CaSn₂Se₃ in Immm by HSE06 -> computed minimum direct energy gap 1.077 eV
Sr₂CaBi₂ in Cmc2₁, ε_biax = +1% in the (001) plane by optB86b-vdW -> computed minimum direct energy gap 0.170 eV
CdCN₂ in R3̄m, ε_biax = -0.8% in the (0001) plane by HSE06 -> computed minimum direct energy gap 3.722 eV, E_strained − E_unstrained 0.837 meV per atom, mean in-plane stress σ∥ (positive = tensile) -1.096 GPa
C14H4S12 in P-1, +2.4% biaxial strain in the (010) plane, other dimensions held by HSE06+D3(BJ) -> computed minimum direct energy gap 2.075 eV